Calculations on a slab model of the (100) surface of Co-Ni-Cu compound CoNiCu (~12 Å slab cut parallel to {0001} of the hexagonal parent structure, with Ir occupying the outermost Co sites) with GGA-PBEsol yield an average nearest-neighbor distance ⟨dNN⟩ of 2.425 Å, an out-of-plane distance between the outermost atoms of 10.43 Å and a distance from a substituted site to the nearest host atom in the film of 2.476 Å. With GGA-PBEsol, we obtain for the (110) surface of ZnCl2 in I-42d (5.8 Å film) an average nearest-neighbor distance ⟨dNN⟩ of 2.241 Å, a height difference between the highest and lowest nuclei in the film of 3.601 Å and a minimum atomic pair distance r_min of 2.213 Å. With GGA-PBEsol, we obtain for the (11-20) face of Ca₂NCl (calcium nitride chloride) in R-3m, rhombohedral (film thickness 9.0 Å) an average nearest-neighbor distance ⟨dNN⟩ of 2.419 Å, a height difference between the highest and lowest nuclei in the film of 7.537 Å and a minimum atomic pair distance r_min of 2.220 Å. With GGA-PBE, we obtain for the (100) face of alpha-ThSi2-type lanthanum disilicide (film thickness 8.7 Å) an average nearest-neighbor distance ⟨dNN⟩ of 2.597 Å, a height difference between the highest and lowest nuclei in the film of 6.479 Å and a minimum atomic pair distance r_min of 2.332 Å. Calculations on the (100) face of ordered Zr₀.₅Ti₀.₅Si in Pmn2₁, orthorhombic (film thickness 7.5 Å) with GGA-PBE yield an average nearest-neighbor distance ⟨dNN⟩ of 2.506 Å, a height difference between the highest and lowest nuclei in the film of 5.753 Å and a minimum atomic pair distance r_min of 2.386 Å. Calculations on the (111) face of fluorite-type cobalt disilicide (film thickness 9.2 Å) with GGA-PBEsol yield an average nearest-neighbor distance ⟨dNN⟩ of 2.286 Å, a height difference between the highest and lowest nuclei in the film of 7.516 Å and a minimum atomic pair distance r_min of 2.267 Å. Calculations on the (11-20) face of Cd₂HgSeTe₂ in P3m1, trigonal (film thickness 6.8 Å) with GGA-PBEsol yield an average nearest-neighbor distance ⟨dNN⟩ of 2.687 Å, a height difference between the highest and lowest nuclei in the film of 5.053 Å and a minimum atomic pair distance r_min of 2.583 Å. Calculations on the (11-20) face of lutetium platinum bismuth antimonide (Lu₂Pt₂BiSb) in R3m, rhombohedral (film thickness 9.2 Å) with GGA-PBEsol yield an average nearest-neighbor distance ⟨dNN⟩ of 2.725 Å, a height difference between the highest and lowest nuclei in the film of 7.451 Å and a minimum atomic pair distance r_min of 2.624 Å. Calculations on a 2D sheet of Bi₂Te₃ (bismuth telluride) in R-3m, rhombohedral (2 layers thick) with PBE+D3(BJ) yield an average nearest-neighbor distance ⟨dNN⟩ of 3.093 Å, an out-of-plane distance between the outermost atoms of 17.72 Å and a mean interlayer spacing ⟨d⟩ of 10.17 Å. Calculations on the (010) face of Pd-Ga compound Pd₂Ga in Pnma, orthorhombic (film thickness 4.1 Å) with GGA-PBE yield an average nearest-neighbor distance ⟨dNN⟩ of 2.552 Å, a height difference between the highest and lowest nuclei in the film of 2.054 Å and a minimum atomic pair distance r_min of 2.541 Å. Calculations on the (100) face of strontium nickel germanide (SrNi₂Ge₂) in I4/mmm, tetragonal (film thickness 4.2 Å) with GGA-PBE yield an average nearest-neighbor distance ⟨dNN⟩ of 2.456 Å, a height difference between the highest and lowest nuclei in the film of 2.472 Å and a minimum atomic pair distance r_min of 2.346 Å. Calculations on a 2D sheet of ordered GaTe₀.₅Se₀.₅ in R3m, rhombohedral (3 layers thick) with PBE+D3(BJ) yield an average nearest-neighbor distance ⟨dNN⟩ of 2.518 Å, an out-of-plane distance between the outermost atoms of 21.19 Å and a mean interlayer spacing ⟨d⟩ of 8.139 Å.